## gas-phase dissociation GaMe2(vinyl) → GaMe(vinyl) + CH3
CCSD(T)//ωB97X-D3(BJ) results
remark: not checked against measurements
bond cleavage energy at 0 K: 3.30 eV

## gas-phase dissociation Mo(O)EtCl → MoOCl + C2H5
B2GP-PLYP-D3(BJ)//ωB97X-D3(BJ) results
remark: not checked against measurements; a ground state's spin is unsure
bond cleavage energy at 0 K: 2.73 eV

## SrF → Sr + F (gas phase)
r²SCAN-D4//ωB97X-D3(BJ) results
remark: not checked against measurements
bond cleavage energy at 0 K: 5.87 eV

## removal of SH from gaseous SiF(SH) to leave SiF
ωB97M-V//ωB97X-D3(BJ) results
remark: not checked against measurements
bond cleavage energy at 0 K: 3.81 eV

## gas-phase dissociation BMe(OMe) → BMe + OCH3
PBE0-D3(BJ)//ωB97X-D3(BJ) results
remark: not checked against measurements
bond cleavage energy at 0 K: 4.80 eV

## gas-phase bond fission of GeFBr3 yielding GeBr3 + F
B2GP-PLYP-D3(BJ)//ωB97X-D3(BJ) results
remark: not checked against measurements
bond cleavage energy at 0 K: 4.92 eV

## the gas-phase dissociation SiCl2(C2H4) → SiCl2 + C2H4
ωB97M-V//ωB97X-D3(BJ) results
remark: not checked against measurements
bond cleavage energy at 0 K: 0.89 eV

## gas-phase dissociation MeNH2 → NHMe + H, parent molecule: methylamine
ωB97M-V//ωB97X-D3(BJ) results
remark: not checked against measurements
bond cleavage energy at 0 K: 4.19 eV

## gas-phase bond fission of CF2Cl yielding CFCl + F
CCSD(T)//ωB97X-D3(BJ) results
remark: not checked against measurements
bond cleavage energy at 0 K: 3.89 eV

## gas-phase dissociation n-C5H12 → CH3CH2CH2CH2CH2 + H, parent molecule: pentane
B2GP-PLYP-D3(BJ)//ωB97X-D3(BJ) results
remark: not checked against measurements
bond cleavage energy at 0 K: 4.22 eV

## gas-phase bond fission of ZrFCl yielding ZrF + Cl
r²SCAN-D4//ωB97X-D3(BJ) results
remark: not checked against measurements; a ground state's spin is unsure
bond cleavage energy at 0 K: 5.35 eV

## the gas-phase dissociation PEt3 → PEt2 + C2H5
ωB97M-V//ωB97X-D3(BJ) results
remark: not checked against measurements
bond cleavage energy at 0 K: 3.03 eV

## gas-phase dissociation MeCH=NH → HCNH + CH3, parent molecule: ethanimine
r²SCAN-D4//ωB97X-D3(BJ) results
remark: not checked against measurements
bond cleavage energy at 0 K: 3.52 eV

## the gas-phase dissociation BEt2 → BEt + C2H5
r²SCAN-D4//ωB97X-D3(BJ) results
remark: not checked against measurements
bond cleavage energy at 0 K: 3.28 eV

## gas-phase dissociation RuCpMe(CO)2 → RuCp(CO)2 + CH3
ωB97M-V//ωB97X-D3(BJ) results
remark: not checked against measurements
bond cleavage energy at 0 K: 2.33 eV

## gas-phase bond fission of SnFI yielding SnF + I
CCSD(T)//ωB97X-D3(BJ) results
remark: not checked against measurements
bond cleavage energy at 0 K: 2.74 eV